Calculated properties

DFT (PBEsol) run on Cu3NbS3Se (R3m), Mg substituting for Cu, 1 in 12 (remark: doubtful: the moment doesn't fit the electron count, so bands are partly filled on this k-mesh) finished: total spin moment per cell = 0.552 μ_B, largest local magnetic moment (spin contribution) = 0.118 μ_B
r²SCAN+D3(BJ)-ATM run on Ca4N2BrI (R-3m), O substituting for Br, 1 in 4 (remark: doubtful: the moment doesn't fit the electron count, so bands are partly filled on this k-mesh) finished: total spin moment per cell = 0.778 μ_B, largest local magnetic moment (spin contribution) = 0.515 μ_B
DFT (PBEsol) run on MnKSbI6 (P312), neutral antimony antisite on the iodine site (Sb(I)), supercell of 27 atoms finished: total spin moment per cell = 13 μ_B, largest local magnetic moment (spin contribution) = 4.444 μ_B
DFT (PBEsol) run on GaSc6N7 (I4/mmm), carbon dopant on a nitrogen site (C(N)) (site 1 of 4), doped with 14.3% carbon (remark: doubtful) finished: total spin moment per cell = 0.133 μ_B, largest local magnetic moment (spin contribution) = 0.070 μ_B
r2SCAN meta-GGA run on Cd4MgS5 (Cm), chlorine dopant on a sulfur site (Cl(S)) (site 2 of 5), site fraction 1/15 (remark: doubtful: the moment doesn't fit the electron count, so bands are partly filled on this k-mesh) finished: total spin moment per cell = 0.552 μ_B, largest local magnetic moment (spin contribution) = 0.024 μ_B
DFT-LDA run on Cu2SiS3 (Cm), chlorine dopant on a sulfur site (Cl(S)) (next to 3 Cu and 1 Si), site fraction 1/18 (remark: doubtful: the moment doesn't fit the electron count, so bands are partly filled on this k-mesh) finished: total spin moment per cell = 0.886 μ_B, largest local magnetic moment (spin contribution) = 0.150 μ_B
SOGGA run on orthorhombic BeSiN2 (Pna21), V substituting for Si, 1 in 8 finished: total spin moment per cell = 0.998 μ_B, largest local magnetic moment (spin contribution) = 0.902 μ_B
r²SCAN+rVV10 run on FeVO4 (Imma), F substituting for O (next to 1 V), 1 in 16 finished: total spin moment per cell = 1 μ_B, largest local magnetic moment (spin contribution) = 3.970 μ_B
DFT-LDA run on Np2Se5 (P42/nmc), neutral Se vacancy (4-fold site), 28-atom cell (remark: doubtful) finished: total spin moment per cell = 28 μ_B
SCAN+rVV10 run on Cs2UO4 (Cmmm), neutral O vacancy (4-fold site), 28-atom cell finished: total spin moment per cell = 2 μ_B, largest local magnetic moment (spin contribution) = 0.564 μ_B
DFT (PBEsol) run on FeVTa2 (P4/mmm), zinc dopant on an iron site (Zn(Fe)), site fraction 1/8 (remark: doubtful) finished: total spin moment per cell = 0.992 μ_B
DFT (PBEsol) run on spinel CdIn2O4 (Fd-3m), Mg substituting for In, 25% Mg finished: total spin moment per cell = 1 μ_B, largest local magnetic moment (spin contribution) = 0.129 μ_B